Calculated properties

| Formula | Symmetry | Functional | Calculated VBM–CBM gap [eV] |
|---|---|---|---|
| CdSnSeTe | Pmm2 | GLLB-SC | 0.38 |